DFT results

| Compound | Symmetry | Case | Functional | Remark | Result |
|---|---|---|---|---|---|
| deprotonation of CH$_3$N$_4$⁺ to CH$_2$N$_4$ and H⁺ in aqueous solution | - | ligand, in any protonation state: tetrazolate | r2SCAN-D4/SMD//B3LYP-D4 with 12 explicit outer waters | the method's mean absolute error on like measurements is 2.0 log units | acid dissociation exponent at 25 °C -2.7 |
| AsF⁺ formation from gaseous AsFCl⁺ by neutral loss of Cl | - | - | ωB97M-V//ωB97X-D3(BJ) | not checked against measurements | 0 K dissociation energy 3.78 eV |
| CH$_3$NH* on Al/Co-terminated CoAl(110) | - | - | rev-vdW-DF2 | - | shortest adsorbate-to-substrate N–Al bond distance 1.94 Å; shortest adsorbate-to-substrate N–Co bond distance 2.02 Å; maximum C-H bond length within the adsorbate 1.11 Å; intra-adsorbate C–N bond length 1.48 Å; intra-adsorbate N–H bond length 1.03 Å |
| cadmium selenide | F$\bar{4}$3m, #216 | extrinsic stacking fault (ESF) on (111), spacing between periodic images d = 57 Å | r2SCAN | not checked against measurements; a shift away from the gap comes only from the repetition | calculated decrease in band gap -0.003 eV; ΔE$_v$ relative to the perfect crystal 0.005 eV; conduction band minimum relative to that of the pristine bulk 0.007 eV |